Calculated properties

r2SCAN predicts that intermetallic V12ZnGa3 (No. 47) has a dNN(V–V) of 2.35 angstrom, a nearest-neighbour V–Ga distance of 2.65 angstrom and a nearest-neighbour V–Zn distance of 2.65 angstrom.
r2SCAN predicts that intermetallic YMg2Sn2 (No. 123) has an avg. Bader charge (Y) of 1.63 e, an avg. Bader charge (Mg) of 1.37 e and an avg. Bader charge (Sn) of -2.18 e.
r²SCAN+U shifted to the HSE06 gap predicts that Sr3MnHf2O9 (P-3m1) has a direct optical absorption onset E_onset at 1 μm⁻¹ of 4.37 eV, a calculated blueshift of the absorption onset from the bandgap of 0.37 eV, a direct optical absorption onset E_onset at 10 μm⁻¹ of 4.48 eV, a linear absorption coefficient (direct transitions, 589 nm) of 0.00 per μm and an ideal solar cell efficiency for a 0.5 μm thick absorber with direct absorption only of 0.0 %.
r2SCAN predicts that the calcium yttrium copper sulfide CaYCuS3 (No. 62) has an n-type DOS effective mass of 1.5 mₑ, an electron effective density of states (Nc) at 300 K of 4.4e+19 per cm³, an energy difference between the first and second conduction bands of 0.14 eV, an effective mass of holes of 1.2 mₑ, a mh* (DOS) of 1.1 mₑ and an effective density of states for holes at T = 300 K of 3e+19 per cm³.
r2SCAN predicts that Ba2Ru2Ga5 (P4/mmm) has a CIELAB lightness of 67, a color coordinate a* of 0.00, a b* coordinate in CIELAB colour space of -6 and a CIELAB chroma C* of 6.
r2SCAN predicts that intermetallic Rh3Zn2Ga (No. 164) has a volume-specific absorption cross-section σ_abs/V of a small sphere in H₂O (400–700 nm) of 18 μm²/μm³ and a volume-specific absorption cross-section σ_abs/V of a small sphere in H₂O (700–1350 nm) of 8.2 μm²/μm³.
r²SCAN+rVV10 predicts that the scandium indium tin fluoride ScInSnF6 (No. 156) has a modulus of the indium nuclear quadrupole coupling e²Qq/h of 139 MHz, a highest In NQR frequency of 23.1 MHz, a Vzz(Sn) of -20.0 ×10²¹ V/m² and an electric field gradient asymmetry η at the tin nucleus of 0.00.
r2SCAN predicts that intermetallic Tb4IrIn (No. 216) has a C11 of 116 GPa, a C12 of 45.8 GPa and a C44 of 30.2 GPa.
r2SCAN gives the potassium aluminum molybdenum oxide KAlMo2O8 (No. 164) an effective hole mass parallel to the ab plane of 2.0 mₑ.
r²SCAN+rVV10 predicts that C16H12K2O6 (P21/c) has a mean Bader atomic volume of potassium of 19.8 Å³, a mean Bader atomic volume of hydrogen of 6.3 Å³, a mean Bader atomic volume of carbon of 9.3 Å³ and a mean Bader atomic volume of oxygen of 16.5 Å³.
r2SCAN gives intermetallic Pt3Zn7 (No. 12) an average volume per atom of 14.1 A^3/atom.
r²SCAN shifted to the HSE06 gap predicts that NaScP2O7 (P21/c) has a refractive index for 589 nm light polarised parallel to the c-axis of 1.61, a refractive index nb at 589 nm of 1.62 and a refractive index along a* (λ = 589 nm) of 1.62.
HSE06 gives the yttrium magnesium titanium sulfide YMgTiS4 (No. 74) a calculated minimum direct band gap of 2.13 eV.
r²SCAN+rVV10 predicts that the strontium nickel antimonide SrNiSb (No. 12) has a Fermi-level DOS including spin-orbit effects of 0.67 per eV per atom.
r2SCAN predicts that Sc4Ge2Sb (No. 122) has a C11 of 151 GPa, a C12 of 44.4 GPa, a C13 of 44.8 GPa, a C33 of 170 GPa, a C44 of 41.9 GPa and a C66 of 36.5 GPa.
r²SCAN+rVV10 gives the cesium scandium chromium selenide Cs3Sc2CrSe6 (No. 12) an E_f of -1.59 eV atom⁻¹.
r2SCAN gives V5Mo4Al (P4/mmm) an average volume per atom of 14.4 A^3/atom.
r²SCAN + spin-orbit coupling gives the thallium silver iridium chloride TlAg2IrCl6 (No. 148) a spin splitting ΔEVB of 0.00 meV, a valence-band spin-splitting coefficient α of 0.00 eV Å, a spin-orbit-induced spin splitting in the conduction band of 0.00 meV and a coefficient α of the linear-in-k spin splitting in the conduction band of 0.00 eV Å.
r²SCAN+rVV10 shifted to the HSE06 gap predicts that RbTlInCl3 (C2/m) has a refractive index nb at 589 nm of 2.22, an index of refraction at 589 nm for light polarized perpendicular to the ab-plane of 2.30 and a refractive index na at 589 nm of 2.39.
r²SCAN+U gives the rubidium vanadium oxide Rb3V3O8 (No. 164) a G-modulus of 28.8 GPa, a Young's modulus (Y) of 74.6 GPa, a Poisson ratio of 0.30, a crystal density of 4.04 g/cm³, a B of 56.7 GPa and a universal anisotropy index A^U of 1.5.
r2SCAN gives LaIr2In5 (Immm) a ħω_p (intraband, unscreened) of 4.37 eV, a smallest principal Drude plasma energy ħω_p of 3.99 eV, a lowest plasmon energy of 12.56 eV, an absorptance averaged over the solar spectrum in the opaque limit of 42 %, a daylight transmittance of a 10 nm film of 26 % and a width of the hyperbolic region of 0.00 eV.
r2SCAN predicts that ordered Mg2In0.5Ga0.5 (No. 123) has an avg. Bader charge (Mg) of 1.42 e, an avg. Bader charge (In) of -2.62 e and an avg. Bader charge (Ga) of -3.05 e.
r2SCAN predicts that Pd2Ni2TiZrHfAs4 (No. 6) has an avg. Bader charge (Hf) of 1.65 e, an avg. Bader charge (Zr) of 1.67 e, an avg. Bader charge (Ti) of 1.45 e, an avg. Bader charge (Ni) of -0.15 e, an avg. Bader charge (Pd) of -0.48 e and an avg. Bader charge (As) of -0.88 e.
r2SCAN gives LaRhPt (Imma) an ε1 at 633 nm of -7.3 and an imaginary part of the dielectric function at 633 nm of 25.